Relaxed structures from a DFT study of interstitial O near the interface of amorphous SiO2 on monolayer MoS2

They can include metastable forms and reference structures, such as a clean host or a free molecule. Learned potentials proposed many of the starting structures, and made any amorphous part.

A periodic cell (H8Mo16O87S32Si41), relaxed in HSE06+D3(BJ):
184
Lattice="12.6898 0 0 0 10.9897 0 0 0 22.2049" pbc="T T T"
S 0.658 0.155 1.576
S 3.829 0.161 1.574
S 6.994 0.158 1.568
S 10.169 0.151 1.562
S 2.244 2.895 1.569
S 5.414 2.903 1.577
S 8.588 2.897 1.57
S 11.761 2.884 1.557
S 7 5.638 1.57
S 0.661 5.654 1.59
S 3.84 5.65 1.57
S 10.166 5.65 1.562
S 2.273 8.411 1.596
S 5.416 8.397 1.572
S 8.591 8.402 1.562
S 11.739 8.408 1.556
Mo 0.658 1.988 3.108
Mo 3.827 1.988 3.111
Mo 7.003 1.985 3.11
Mo 10.176 1.979 3.103
Mo 2.269 4.722 3.112
Mo 5.415 4.734 3.113
Mo 8.591 4.73 3.105
Mo 11.732 4.721 3.091
Mo 0.65 7.521 3.093
Mo 3.837 7.471 3.115
Mo 7.013 7.475 3.094
Mo 10.172 7.48 3.101
Mo 2.25 10.24 3.118
Mo 5.414 10.234 3.11
Mo 8.58 10.225 3.099
Mo 11.752 10.227 3.104
S 0.638 5.67 4.547
S 10.156 0.143 4.628
S 0.65 0.158 4.648
S 7.002 0.154 4.646
S 8.593 2.897 4.646
S 11.759 2.907 4.626
S 7.01 5.649 4.642
S 10.168 5.646 4.64
S 2.243 8.403 4.649
S 5.434 8.384 4.622
S 8.585 8.393 4.636
S 11.752 8.403 4.643
S 3.832 0.167 4.65
S 2.242 2.899 4.655
S 5.418 2.901 4.651
S 3.836 5.645 4.659
O 0.609 5.721 6.023
H 4.825 8.831 6.82
O 11.24 1.316 7.105
H 11.94 6.475 7.135
O 4.644 9.627 7.324
H 10.896 0.5 7.474
O 11.028 3.892 7.695
O 11.188 6.558 7.746
H 10.294 8.235 7.697
O 9.736 9.029 7.714
O 0.711 2.674 7.925
Si 11.772 2.509 8.049
O 7.242 9.787 7.983
Si 5.712 10.068 8.446
Si 10.928 5.217 8.628
Si 8.472 9.02 8.717
O 5.399 0.629 8.754
O 3.175 2.078 8.877
Si 1.62 2.275 9.214
O 9.432 5.303 9.228
O 8.062 7.523 9.155
Si 4.636 1.801 9.537
O 5.563 3.106 9.459
O 6.721 5.343 9.505
O 11.466 2.163 9.618
O 0.997 0.854 9.765
O 12.062 5.063 9.77
Si 8.129 6.067 9.811
O 5.547 9.213 9.801
O 8.803 9.814 10.079
Si 5.62 4.476 10.301
O 4.156 5.135 10.267
O 1.381 3.403 10.369
O 1.724 5.992 10.44
O 11.26 10.689 10.429
Si 12.218 1 10.457
Si 0.653 4.812 10.705
O 3.712 7.627 10.75
Si 4.588 8.915 11.043
Si 9.752 10.656 11.036
O 9.179 1.19 11.136
O 4.474 1.531 11.124
Si 3.2 6.152 11.056
O 3.548 10.125 11.281
O 8.21 6.009 11.428
O 5.934 4.317 11.89
O 12.512 1.404 11.998
O 10.646 5.933 12.012
Si 3.817 0.475 12.145
O 9.248 3.609 12.204
O 0.26 4.939 12.291
O 5.546 8.739 12.341
O 7.072 2.114 12.439
Si 8.692 2.099 12.383
Si 9.242 5.23 12.383
O 0.833 10.018 12.527
O 9.756 10.027 12.532
O 2.433 1.095 12.683
O 3.18 5.895 12.664
O 12.607 7.558 12.764
Si 0.909 0.611 12.891
Si 11.972 6.082 12.913
Si 6.145 3.266 13.088
O 4.832 0.046 13.334
Si 0.774 8.716 13.475
Si 5.845 9.787 13.541
O 7.36 10.306 13.552
O 9.156 1.279 13.72
O 4.756 2.743 13.743
O 2.281 8.153 13.714
Si 8.918 10.653 13.782
O 8.97 5.534 13.935
Si 2.843 6.668 14.041
O 0.497 0.827 14.426
O 6.957 3.884 14.355
O 11.499 5.946 14.461
O 1.677 5.936 14.921
O 4.208 6.768 14.915
O 5.582 9.043 14.936
O 0.142 9.229 14.889
Si 9.999 5.999 15.082
O 9.434 10.034 15.162
Si 4.169 2.808 15.255
O 2.916 3.788 15.267
O 9.414 7.432 15.532
Si 0.361 10.685 15.571
O 3.689 1.362 15.775
Si 4.88 7.908 15.834
Si 6.865 3.642 15.953
Si 1.885 4.76 16.016
O 5.298 3.392 16.267
O 10.023 4.98 16.333
Si 9.311 8.863 16.259
O 7.7 2.318 16.403
O 1.734 10.671 16.41
O 11.86 0.16 16.511
O 0.598 3.874 16.49
O 3.732 8.625 16.718
O 7.472 4.871 16.822
O 5.998 7.344 16.878
Si 2.766 0.785 16.965
O 7.912 9.094 17.068
O 10.566 8.891 17.254
O 2.506 5.394 17.377
Si 8.948 4.864 17.535
O 9.699 1.065 17.579
O 1.97 1.977 17.701
Si 8.461 2.053 17.82
Si 11.25 0.776 17.861
Si 0.7 2.98 17.864
Si 6.738 8.356 17.927
O 3.703 0.007 18.019
Si 3.916 9.396 18.13
O 12.063 2.136 18.211
O 9.062 3.471 18.34
O 9.249 6.075 18.53
O 5.506 9.257 18.528
O 0.037 8.453 18.691
Si 11.216 9.039 18.72
H 6.86 0.77 18.752
O 7.444 1.504 18.947
Si 2.169 5.203 18.965
O 11.333 10.638 19.032
O 1.062 4.006 19.062
O 2.781 8.802 19.112
O 7.486 7.769 19.23
H 4.044 4.12 19.52
O 1.568 6.544 19.596
Si 1.363 8.143 19.585
Si 8.95 7.192 19.656
O 10.178 8.26 19.704
O 3.513 4.866 19.797
O 0.976 8.727 21.033
O 8.851 6.58 21.139
H 8.041 6.14 21.403
H 1.621 8.67 21.744

A periodic cell (H8Mo16O87S32Si41, charge -1, net moment 1 μB), relaxed in HSE06+D3(BJ):
184
Lattice="12.6898 0 0 0 10.9897 0 0 0 22.2049" pbc="T T T"
S 6.949 0.292 1.544
S 10.125 0.284 1.55
S 8.544 3.034 1.55
S 11.717 3.02 1.544
S 6.959 5.772 1.548
S 8.549 8.533 1.543
S 11.694 8.542 1.548
S 0.61 0.286 1.56
S 3.781 0.295 1.553
S 2.198 3.027 1.552
S 5.366 3.035 1.555
S 0.614 5.786 1.586
S 3.789 5.779 1.552
S 10.129 5.784 1.557
S 2.22 8.542 1.582
S 5.367 8.529 1.551
Mo 0.614 2.118 3.088
Mo 3.78 2.119 3.089
Mo 6.956 2.119 3.083
Mo 10.127 2.115 3.08
Mo 2.225 4.847 3.095
Mo 5.369 4.867 3.086
Mo 8.546 4.864 3.084
Mo 11.683 4.851 3.081
Mo 3.786 7.6 3.09
Mo 6.967 7.61 3.068
Mo 10.126 7.614 3.086
Mo 0.597 7.656 3.083
Mo 2.203 10.374 3.095
Mo 5.367 10.37 3.08
Mo 8.527 10.358 3.076
Mo 11.707 10.361 3.091
S 0.593 5.798 4.527
S 0.612 0.289 4.623
S 3.789 0.296 4.624
S 6.952 0.289 4.615
S 10.102 0.28 4.6
S 2.199 3.026 4.632
S 5.373 3.035 4.62
S 8.544 3.032 4.617
S 11.715 3.033 4.605
S 3.794 5.777 4.633
S 6.962 5.785 4.612
S 10.118 5.781 4.622
S 2.201 8.536 4.625
S 5.386 8.521 4.584
S 8.534 8.527 4.607
S 11.703 8.538 4.628
O 0.557 5.832 6.011
H 4.883 8.969 6.639
H 10.584 1.005 6.832
O 11.462 1.228 7.145
H 11.942 6.416 7.1
O 4.614 9.498 7.4
O 11.027 3.847 7.727
H 10.283 8.104 7.662
O 9.698 8.88 7.658
O 11.226 6.512 7.762
O 0.762 2.684 7.963
O 7.238 9.717 7.969
Si 11.829 2.49 8.055
Si 5.716 10 8.447
Si 10.951 5.185 8.644
O 5.423 0.573 8.747
Si 8.475 8.949 8.688
O 3.214 2.05 8.907
Si 1.66 2.249 9.242
O 8.036 7.485 9.215
O 9.459 5.284 9.262
Si 4.672 1.736 9.546
O 5.612 3.033 9.5
O 6.742 5.281 9.536
O 11.509 2.147 9.632
O 1.037 0.826 9.78
O 12.084 5.021 9.793
Si 8.141 6.023 9.839
O 5.583 9.209 9.848
O 8.844 9.783 10.022
Si 5.644 4.41 10.326
O 4.17 5.046 10.295
Si 12.245 0.964 10.449
O 1.422 3.368 10.411
O 11.296 10.651 10.439
O 1.747 5.955 10.465
Si 0.676 4.772 10.723
O 3.775 7.549 10.749
Si 9.775 10.609 11.002
O 9.193 1.14 11.124
O 4.505 1.438 11.131
Si 3.23 6.091 11.069
Si 4.617 8.854 11.062
O 3.549 10.037 11.324
O 8.222 5.953 11.46
O 5.956 4.263 11.918
O 12.535 1.358 12
O 10.661 5.879 12.036
Si 3.832 0.402 12.157
O 9.269 3.55 12.214
O 0.283 4.897 12.312
Si 8.715 2.039 12.379
Si 9.26 5.17 12.4
O 5.562 8.67 12.371
O 7.095 2.054 12.452
O 0.848 9.966 12.537
O 9.755 9.963 12.497
O 2.455 1.038 12.693
O 3.204 5.847 12.682
O 12.615 7.511 12.786
Si 0.927 0.563 12.891
Si 11.989 6.031 12.933
Si 6.169 3.203 13.105
O 4.848 10.976 13.352
Si 0.789 8.668 13.487
Si 5.864 9.73 13.557
O 7.377 10.251 13.558
O 9.186 1.211 13.71
O 2.294 8.102 13.729
O 4.777 2.682 13.758
Si 8.941 10.585 13.76
O 8.993 5.46 13.957
Si 2.863 6.619 14.056
O 0.519 0.78 14.429
O 6.981 3.815 14.375
O 11.52 5.89 14.482
O 1.703 5.888 14.944
O 4.23 6.723 14.929
O 0.158 9.185 14.901
O 5.608 8.997 14.96
Si 10.019 5.934 15.102
O 9.466 9.959 15.135
Si 4.185 2.752 15.267
O 2.937 3.738 15.277
O 9.429 7.366 15.547
Si 0.373 10.644 15.576
O 3.696 1.309 15.784
Si 4.901 7.861 15.851
Si 6.883 3.578 15.972
Si 1.911 4.709 16.037
O 5.314 3.331 16.28
Si 9.334 8.809 16.253
O 7.715 2.255 16.428
O 10.043 4.917 16.354
O 1.741 10.625 16.424
O 11.867 0.128 16.503
O 0.619 3.825 16.502
O 3.75 8.578 16.731
O 7.49 4.811 16.834
O 6.02 7.296 16.892
Si 2.776 0.736 16.978
O 7.933 9.052 17.055
O 10.59 8.849 17.244
O 2.534 5.329 17.401
O 9.711 1.006 17.599
Si 8.963 4.808 17.554
O 1.984 1.929 17.715
Si 8.475 1.995 17.846
Si 11.267 0.724 17.868
Si 0.713 2.931 17.877
Si 6.764 8.319 17.929
O 3.717 10.95 18.028
Si 3.937 9.351 18.143
O 12.075 2.087 18.215
O 9.077 3.415 18.357
O 9.258 6.028 18.536
O 5.533 9.224 18.523
O 0.07 8.396 18.657
Si 11.248 8.98 18.711
H 6.902 0.692 18.809
O 7.46 1.451 18.975
Si 2.186 5.145 18.991
O 11.368 10.579 19.026
O 1.072 3.953 19.078
O 2.805 8.755 19.122
O 7.516 7.745 19.23
O 1.592 6.501 19.59
Si 1.38 8.098 19.587
Si 8.968 7.146 19.668
O 10.211 8.199 19.688
H 3.907 3.933 19.775
O 3.515 4.803 19.838
O 0.952 8.694 21.008
O 8.863 6.53 21.137
H 8.024 6.25 21.51
H 1.54 8.645 21.773

A periodic cell (H8Mo16O87S32Si41, charge -2), relaxed in HSE06+D3(BJ):
184
Lattice="12.6898 0 0 0 10.9897 0 0 0 22.2049" pbc="T T T"
S 0.567 5.808 1.406
S 10.021 0.24 1.493
S 0.501 0.29 1.512
S 3.671 0.293 1.511
S 6.845 0.254 1.503
S 2.075 3.042 1.518
S 5.25 3.028 1.51
S 8.41 2.996 1.497
S 11.589 3.068 1.544
S 3.673 5.766 1.517
S 6.835 5.762 1.487
S 5.269 8.513 1.507
S 8.452 8.492 1.504
S 11.604 8.495 1.514
S 10.064 5.712 1.569
S 2.107 8.529 1.555
Mo 0.495 2.116 3.046
Mo 3.675 2.12 3.049
Mo 6.834 2.088 3.037
Mo 9.96 2.061 3.031
Mo 8.365 4.808 3.04
Mo 5.275 4.86 3.049
Mo 0.513 7.556 3.048
Mo 3.69 7.597 3.048
Mo 6.863 7.58 3.033
Mo 8.435 10.319 3.039
Mo 11.615 10.343 3.041
Mo 5.259 10.352 3.039
Mo 2.049 4.895 3.057
Mo 11.795 4.955 3.082
Mo 10.025 7.583 3.053
Mo 2.094 10.38 3.056
S 10.015 0.245 4.566
S 0.496 0.29 4.584
S 3.681 0.294 4.585
S 6.845 0.258 4.575
S 2.08 3.029 4.591
S 5.259 3.021 4.582
S 8.414 2.992 4.572
S 11.571 3.038 4.554
S 10.018 5.714 4.561
S 0.54 5.824 4.643
S 3.682 5.77 4.586
S 6.846 5.768 4.599
S 2.097 8.528 4.579
S 5.281 8.509 4.551
S 8.439 8.489 4.576
S 11.611 8.511 4.585
O 0.577 5.944 6.137
H 10.943 1.099 6.439
H 4.856 8.984 6.606
H 11.977 6.446 7.081
O 11.142 1.198 7.374
O 4.609 9.372 7.457
H 10.256 8.033 7.614
O 9.665 8.808 7.619
O 11.03 3.877 7.74
O 11.229 6.545 7.728
O 0.708 2.633 7.917
O 7.234 9.718 7.969
Si 11.764 2.488 8.073
Si 5.711 9.984 8.439
Si 10.964 5.231 8.62
O 5.387 0.565 8.675
Si 8.474 8.937 8.668
O 3.203 2.068 8.853
Si 1.644 2.256 9.185
O 7.993 7.499 9.247
O 9.479 5.33 9.265
Si 4.652 1.72 9.498
O 5.619 3.002 9.501
O 6.764 5.249 9.544
O 11.538 2.192 9.68
O 1.055 0.841 9.784
O 12.108 5.092 9.77
Si 8.144 6.031 9.843
O 5.603 9.275 9.889
O 8.887 9.78 9.986
O 1.431 3.4 10.337
Si 5.666 4.375 10.329
O 4.186 5.002 10.314
Si 12.269 0.989 10.462
O 1.789 5.979 10.461
O 11.326 10.67 10.451
Si 0.7 4.802 10.679
O 3.87 7.509 10.755
Si 9.796 10.61 10.978
O 9.204 1.137 11.114
O 4.473 1.391 11.077
Si 3.268 6.073 11.076
Si 4.655 8.844 11.087
O 3.541 9.98 11.376
O 8.229 5.949 11.467
O 5.988 4.236 11.923
O 12.57 1.367 12.016
O 10.678 5.87 12.023
Si 3.841 0.378 12.147
O 9.28 3.546 12.218
O 0.312 4.902 12.275
Si 8.739 2.028 12.376
Si 9.276 5.168 12.396
O 5.605 8.666 12.394
O 7.119 2.031 12.464
O 0.866 9.96 12.546
O 9.761 9.954 12.473
O 2.48 1.022 12.717
O 3.222 5.829 12.69
O 12.631 7.51 12.775
Si 0.948 0.556 12.904
Si 12.013 6.023 12.906
Si 6.207 3.19 13.12
O 4.892 0.004 13.326
Si 0.81 8.655 13.488
Si 5.891 9.741 13.571
O 7.409 10.246 13.593
O 9.225 1.201 13.703
O 2.311 8.079 13.73
O 4.817 2.684 13.782
Si 8.979 10.575 13.755
O 9.025 5.47 13.954
Si 2.897 6.604 14.067
O 0.529 0.767 14.439
O 7.038 3.796 14.382
O 11.563 5.869 14.459
O 4.279 6.721 14.911
O 0.19 9.167 14.908
O 1.763 5.875 14.988
O 5.595 9.028 14.975
Si 10.068 5.924 15.093
O 9.53 9.944 15.119
Si 4.243 2.75 15.299
O 2.976 3.711 15.313
O 9.503 7.359 15.556
Si 0.438 10.622 15.585
O 3.798 1.3 15.832
Si 4.935 7.853 15.855
Si 6.939 3.589 15.985
Si 1.975 4.698 16.085
O 5.368 3.367 16.292
O 10.1 4.886 16.326
Si 9.369 8.807 16.252
O 1.843 10.596 16.364
O 7.742 2.26 16.469
O 11.977 0.099 16.566
O 0.679 3.825 16.557
O 7.559 4.825 16.829
O 3.773 8.522 16.754
O 6.077 7.286 16.864
Si 2.847 0.7 16.989
O 7.953 9.047 17.015
O 10.599 8.872 17.27
O 2.615 5.309 17.446
Si 9.035 4.808 17.544
O 9.801 1.025 17.551
O 2.019 1.874 17.712
Si 11.335 0.719 17.899
Si 8.556 1.98 17.853
Si 0.785 2.908 17.919
Si 6.813 8.303 17.924
O 3.748 10.891 18.052
Si 3.97 9.291 18.17
O 12.135 2.082 18.261
O 9.129 3.418 18.357
O 9.371 6.034 18.499
O 0.102 8.41 18.621
O 5.554 9.139 18.551
Si 11.277 8.984 18.73
O 7.662 1.232 18.962
Si 2.238 5.146 19.031
O 1.163 3.918 19.12
O 2.829 8.696 19.14
O 11.388 10.581 19.064
O 7.602 7.718 19.191
H 6.906 1.652 19.369
O 1.543 6.476 19.596
Si 1.38 8.083 19.588
Si 9.035 7.112 19.666
O 10.273 8.179 19.718
O 3.608 4.816 19.811
H 3.643 4.935 20.763
O 0.925 8.704 20.983
O 8.77 6.417 21.066
H 9.425 6.242 21.758
H 1.459 8.633 21.79

A periodic cell (H8Mo16O87S32Si41, charge +1, net moment 1 μB), relaxed in HSE06+D3(BJ):
184
Lattice="12.6898 0 0 0 10.9897 0 0 0 22.2049" pbc="T T T"
S 0.763 0.174 1.629
S 3.925 0.181 1.636
S 7.083 0.175 1.626
S 10.268 0.167 1.607
S 2.347 2.914 1.623
S 5.506 2.921 1.638
S 8.68 2.91 1.622
S 11.862 2.899 1.603
S 0.765 5.672 1.642
S 3.94 5.673 1.629
S 7.088 5.65 1.626
S 10.256 5.665 1.602
S 2.377 8.435 1.647
S 5.507 8.418 1.627
S 8.682 8.413 1.608
S 11.842 8.427 1.601
Mo 10.274 1.994 3.146
Mo 8.686 4.745 3.15
Mo 11.826 4.737 3.128
Mo 0.749 7.543 3.134
Mo 7.104 7.492 3.141
Mo 10.268 7.493 3.138
Mo 8.677 10.239 3.141
Mo 11.851 10.246 3.147
Mo 0.756 2.009 3.157
Mo 3.922 2.007 3.171
Mo 7.098 2.002 3.163
Mo 2.368 4.74 3.161
Mo 5.51 4.751 3.171
Mo 3.936 7.496 3.173
Mo 5.507 10.249 3.168
Mo 2.347 10.259 3.175
S 0.736 5.69 4.591
S 0.743 0.181 4.694
S 3.929 0.183 4.708
S 7.103 0.168 4.69
S 10.256 0.157 4.659
S 2.336 2.922 4.707
S 5.515 2.918 4.704
S 8.694 2.913 4.687
S 11.855 2.928 4.663
S 3.929 5.665 4.713
S 7.108 5.667 4.689
S 10.267 5.661 4.674
S 2.335 8.42 4.699
S 5.534 8.406 4.682
S 8.684 8.404 4.667
S 11.85 8.417 4.679
O 0.703 5.744 6.061
O 11.182 1.353 7.1
H 11.963 6.555 7.218
H 4.351 8.54 7.448
O 4.553 9.473 7.376
H 10.833 0.558 7.507
O 9.642 8.992 7.649
O 10.994 3.931 7.672
O 11.152 6.595 7.746
H 10.228 8.217 7.688
O 0.669 2.699 7.892
O 7.168 9.768 7.938
Si 11.732 2.547 8.045
Si 5.647 10.045 8.434
O 5.319 0.625 8.598
Si 10.892 5.246 8.627
Si 8.401 9.011 8.686
O 3.132 2.096 8.82
O 7.985 7.523 9.149
Si 1.582 2.293 9.184
O 9.392 5.329 9.203
O 5.543 3.065 9.425
Si 4.592 1.774 9.464
O 6.683 5.318 9.484
O 11.431 2.196 9.608
O 0.953 0.873 9.722
O 12.042 5.09 9.745
Si 8.076 6.064 9.806
O 5.541 9.283 9.841
O 8.768 9.828 10.021
O 4.111 5.066 10.236
O 1.348 3.419 10.337
Si 5.588 4.433 10.276
Si 12.18 1.015 10.436
O 1.71 6.005 10.412
O 11.217 10.709 10.38
Si 0.631 4.832 10.686
O 3.774 7.571 10.655
O 4.437 1.432 11.032
Si 3.196 6.129 11.02
Si 9.71 10.66 10.996
O 9.136 1.19 11.103
Si 4.57 8.885 11.053
O 3.478 10.045 11.3
O 8.17 5.999 11.418
O 5.904 4.287 11.861
O 12.481 1.406 11.974
O 10.609 5.912 11.996
Si 3.774 0.43 12.104
O 9.202 3.599 12.187
O 0.237 4.951 12.267
O 7.035 2.091 12.428
Si 8.655 2.086 12.365
Si 9.203 5.218 12.376
O 5.511 8.699 12.357
O 0.781 10.015 12.498
O 9.713 10.014 12.485
O 2.402 1.082 12.631
O 3.176 5.909 12.63
O 12.553 7.56 12.746
Si 0.878 0.606 12.865
Si 11.933 6.078 12.899
Si 6.114 3.248 13.072
O 4.808 0.037 13.287
Si 0.731 8.714 13.449
Si 5.812 9.778 13.536
O 7.331 10.281 13.539
O 9.13 1.258 13.691
O 4.721 2.728 13.716
O 2.24 8.15 13.672
Si 8.892 10.632 13.752
O 8.938 5.522 13.928
Si 2.815 6.672 14.008
O 6.922 3.877 14.335
O 0.484 0.825 14.403
O 11.467 5.929 14.446
O 1.648 5.928 14.873
O 4.172 6.779 14.894
O 5.528 9.067 14.943
O 0.113 9.229 14.868
Si 9.97 5.984 15.075
O 9.422 10.012 15.128
Si 4.132 2.798 15.228
O 2.878 3.775 15.231
O 9.391 7.418 15.527
Si 0.335 10.684 15.549
O 3.659 1.351 15.752
Si 4.839 7.911 15.825
Si 6.827 3.639 15.934
Si 1.85 4.755 15.973
O 5.257 3.392 16.242
Si 9.295 8.855 16.239
O 9.99 4.971 16.331
O 7.658 2.313 16.385
O 1.704 10.663 16.396
O 11.832 0.163 16.485
O 0.564 3.874 16.458
O 3.689 8.608 16.725
O 7.436 4.865 16.809
Si 2.734 0.781 16.944
O 5.969 7.348 16.86
O 7.896 9.092 17.05
O 10.55 8.883 17.239
O 2.476 5.397 17.33
Si 8.91 4.852 17.526
O 9.668 1.064 17.551
O 1.937 1.977 17.673
Si 11.22 0.782 17.832
Si 8.422 2.041 17.797
Si 0.669 2.982 17.831
Si 6.714 8.361 17.904
O 3.671 0.008 18.004
Si 3.89 9.399 18.122
O 12.031 2.142 18.188
O 9.014 3.458 18.333
O 9.212 6.053 18.541
O 5.484 9.264 18.511
H 6.799 0.769 18.695
O 0.008 8.46 18.73
Si 11.187 9.047 18.708
O 7.409 1.473 18.921
Si 2.149 5.202 18.916
O 1.036 4.011 19.029
O 11.302 10.647 19.011
O 2.764 8.817 19.127
O 7.458 7.771 19.211
H 4.095 4.209 19.346
O 1.555 6.538 19.571
Si 8.921 7.198 19.637
Si 1.352 8.136 19.585
O 3.505 4.855 19.733
O 10.144 8.269 19.694
O 8.816 6.608 21.142
O 1.01 8.676 21.073
H 8.054 6.057 21.322
H 1.75 8.736 21.68

A periodic cell (H8Mo16O87S32Si41, charge -1, net moment 1 μB), relaxed in HSE06+D3(BJ):
184
Lattice="12.6898 0 0 0 10.9897 0 0 0 22.2049" pbc="T T T"
S 0.562 0.213 1.522
S 3.735 0.221 1.521
S 6.903 0.198 1.517
S 10.073 0.187 1.51
S 8.476 2.94 1.513
S 2.143 2.957 1.52
S 5.313 2.962 1.525
S 11.658 2.966 1.532
S 0.612 5.734 1.493
S 3.75 5.708 1.516
S 6.893 5.694 1.508
S 8.502 8.441 1.516
S 11.651 8.447 1.514
S 2.183 8.472 1.548
S 5.329 8.451 1.519
S 10.093 5.672 1.559
Mo 10.041 2.011 3.045
Mo 6.92 7.518 3.044
Mo 0.573 7.56 3.045
Mo 0.563 2.043 3.055
Mo 3.729 2.048 3.058
Mo 6.898 2.028 3.054
Mo 2.171 4.797 3.058
Mo 5.323 4.799 3.062
Mo 8.439 4.757 3.055
Mo 11.758 4.833 3.07
Mo 3.748 7.531 3.059
Mo 10.081 7.532 3.06
Mo 2.158 10.3 3.066
Mo 5.319 10.288 3.055
Mo 8.487 10.263 3.054
Mo 11.666 10.273 3.051
S 0.558 0.216 4.594
S 3.738 0.227 4.595
S 6.903 0.199 4.593
S 10.07 0.187 4.575
S 8.481 2.935 4.59
S 2.145 2.958 4.598
S 5.317 2.956 4.595
S 11.65 2.957 4.57
S 0.589 5.746 4.557
S 3.745 5.708 4.605
S 6.903 5.704 4.606
S 10.069 5.675 4.578
S 5.34 8.44 4.564
S 8.492 8.432 4.589
S 2.16 8.464 4.596
S 11.666 8.45 4.593
O 0.615 5.835 6.038
H 10.924 1.123 6.449
H 4.844 8.992 6.645
H 11.961 6.444 7.1
O 4.62 9.666 7.295
O 11.158 1.199 7.376
H 10.248 8.09 7.638
O 9.653 8.858 7.612
O 11.025 3.875 7.729
O 11.221 6.538 7.732
O 0.707 2.638 7.931
O 7.219 9.743 7.965
Si 11.763 2.491 8.093
Si 5.696 10.041 8.425
Si 10.95 5.22 8.632
Si 8.462 8.973 8.674
O 5.42 0.595 8.81
O 3.19 2.052 8.875
Si 1.633 2.25 9.21
O 8.015 7.522 9.233
O 9.462 5.334 9.254
O 5.569 3.083 9.477
O 6.755 5.295 9.534
Si 4.642 1.778 9.553
O 11.524 2.198 9.689
O 1.03 0.836 9.79
O 12.088 5.069 9.775
Si 8.141 6.057 9.844
O 5.497 9.147 9.753
O 8.856 9.818 9.991
Si 5.641 4.446 10.325
O 4.189 5.128 10.298
O 1.416 3.392 10.36
Si 12.249 0.99 10.478
O 1.749 5.973 10.461
O 11.298 10.68 10.455
Si 0.675 4.791 10.701
O 3.708 7.606 10.844
Si 4.602 8.898 11.045
Si 9.77 10.639 10.99
O 9.185 1.168 11.119
O 4.468 1.534 11.147
Si 3.215 6.119 11.097
O 3.574 10.117 11.294
O 8.224 5.976 11.464
O 5.952 4.279 11.915
O 12.549 1.372 12.027
O 10.668 5.905 12.026
Si 3.837 0.462 12.165
O 9.274 3.577 12.215
O 0.282 4.903 12.291
O 5.606 8.751 12.312
Si 8.721 2.064 12.38
Si 9.268 5.197 12.4
O 7.101 2.08 12.462
O 9.736 9.982 12.481
O 0.876 9.977 12.558
O 2.459 1.064 12.732
O 3.178 5.823 12.7
O 12.636 7.523 12.78
Si 0.936 0.574 12.919
Si 12 6.045 12.917
Si 6.176 3.232 13.113
O 4.862 0.032 13.344
Si 0.807 8.672 13.499
Si 5.874 9.77 13.542
O 7.385 10.29 13.591
O 9.206 1.235 13.706
O 2.307 8.094 13.746
O 4.793 2.713 13.784
Si 8.955 10.61 13.762
O 9.01 5.493 13.956
Si 2.868 6.609 14.076
O 7 3.854 14.371
O 0.511 0.783 14.452
O 11.544 5.899 14.468
O 4.251 6.709 14.92
O 5.586 9 14.915
O 0.177 9.184 14.915
O 1.721 5.891 14.99
Si 10.048 5.951 15.099
O 9.504 9.976 15.125
Si 4.221 2.775 15.302
O 2.958 3.741 15.325
O 9.475 7.385 15.557
Si 0.414 10.638 15.596
O 3.765 1.326 15.832
Si 4.919 7.86 15.831
Si 6.918 3.62 15.97
Si 1.94 4.717 16.086
Si 9.345 8.833 16.25
O 5.354 3.375 16.297
O 10.081 4.916 16.336
O 7.736 2.287 16.424
O 1.812 10.618 16.389
O 11.946 0.114 16.571
O 0.652 3.834 16.561
O 3.768 8.564 16.722
O 7.538 4.845 16.832
O 6.055 7.305 16.855
Si 2.822 0.727 16.995
O 7.93 9.072 17.017
O 10.575 8.887 17.271
O 2.57 5.343 17.447
Si 9.013 4.814 17.547
O 9.772 1.028 17.581
O 2.002 1.899 17.732
Si 8.517 1.988 17.822
Si 11.311 0.732 17.907
Si 0.758 2.924 17.926
Si 6.788 8.321 17.912
Si 3.954 9.316 18.145
O 3.738 10.92 18.051
O 12.113 2.093 18.274
O 9.105 3.416 18.344
O 9.348 6.023 18.53
O 5.533 9.16 18.545
O 0.074 8.41 18.636
Si 11.252 8.997 18.727
O 7.566 1.264 18.902
H 6.628 1.442 18.926
Si 2.211 5.163 19.028
O 1.128 3.942 19.127
O 2.81 8.712 19.111
O 11.374 10.59 19.072
O 7.572 7.731 19.185
O 1.54 6.493 19.63
Si 1.37 8.099 19.575
Si 9.003 7.131 19.657
O 10.247 8.192 19.719
O 3.589 4.812 19.791
H 3.644 4.951 20.737
O 0.944 8.732 20.985
O 8.733 6.483 21.09
H 9.444 6.227 21.688
H 1.536 8.678 21.745
